First-principles data

compound & case & functional & remark & reaction energy from isolated reactants to isolated products [eV] \\
\hline
SiO2 on Si0.75Ge0.25(110) coherently strained to Si & Si dangling bond (backed by three Si, a centre of the Pb family) near the interface, 0.9 Å into the Si0.75Ge0.25 from interface 1, total charge 0, reaction: Si• + H2 → Si-H + H & r2SCAN & one path at one site in one model; the same calculation in HSE06 missed its lab check & 1.23 \\
Ge dangling-bond defect of the Ge_2O≡Ge type near the interface of Al2O3 on Ge(001) & 0.9 Å into the Ge from interface 1, the upper (001) face of Ge against Al2O3, total charge 0, reaction: Ge• + H2 → Ge-H + H & HSE06 & one path at one site in one model; not checked against measurements & 1.43 \\